We ran r2SCAN+U on Am1 K1 Mn1 O6 W1 in P2₁ and found that its V/N is 12.8 Å³ per atom.
When the francium thallium chloride Fr₄TlCl₅ in I4 is calculated with r2SCAN shifted to the HSE06 gap+SOC, the energy at which direct absorption first reaches 1 per micrometre is 4.80 eV, the calculated E_onset − Eg is 0.02 eV, the energy at which direct absorption first reaches 10 per micrometre is 4.80 eV, the coefficient of direct absorption for 589 nm light is 0.00 per μm and the limiting efficiency of a 0.5-micrometre-thick solar cell based on the direct absorption spectrum is 0.0 %.
We ran HSE06 on the strontium calcium selenide Sr₃CaSe₄ in Cmmm and found that its calculated band gap is 3.02 eV.
When TlTbSe2 in R-3m is calculated with r2SCAN+rVV10, the stiffness coefficient c11 is 83.7 GPa, the stiffness coefficient c12 is 23.2 GPa, the stiffness coefficient c13 is 30.9 GPa, the stiffness coefficient c33 is 78.4 GPa, the stiffness coefficient c44 is 30.7 GPa and the stiffness coefficient c14 is 12.5 GPa.
We ran r2SCAN on the yttrium palladium sulfide Y₇Pd₂S₂ in Imm2 and found that its mean Bader effective charge QB of Y is 1.33 e, its mean Bader effective charge QB of Pd is -2.79 e and its mean Bader effective charge QB of S is -1.69 e.
We ran r2SCAN on the copper niobium vanadium selenide Cu₆NbVSe₈ in P4̄2m and found that its basal-plane hole effective mass is 0.63 m₀ and its effective hole mass along the crystallographic c axis is 1.7 m₀.
When Li2MnCrF6 in P1 is calculated with r2SCAN+U, the calculated band gap is 2.42 eV.
When BaZn2AlSi in Imm2 is calculated with r2SCAN, the Re(ε) at 633 nm is 11 and the imaginary part of the dielectric function at 633 nm is 21.
When Dy4 O7 S3 Si2 in I4₁/amd is calculated with r2SCAN, the valence-band separation Ev1 − Ev2 is 0.00 eV.
We ran r2SCAN on Ge2 Sb1 Sc4 in I4̄2d and found that its on-site magnetic moment m_Sc is 0.16 μ_B and its on-site magnetic moment m_Ge is -0.04 μ_B.
We ran r2SCAN on Mn2Hg5 in P4/mbm and found that its DOS at EF with SOC is 0.35 per eV per atom.
When the Mg-Zn compound Mg₃Zn in Cmcm is calculated with r2SCAN, the bare plasma frequency ωpl is 6.18 eV, the Fermi-surface rms average of vF is 9.18 ×10⁵ m/s, the ρ0 × λ is 12.6 ×10⁻¹⁶ Ω m², the smallest principal plasma frequency is 5.95 eV, the maximum plasma energy ħω_p is 6.32 eV and the ρλ product along the best axis is 12.0 ×10⁻¹⁶ Ω m².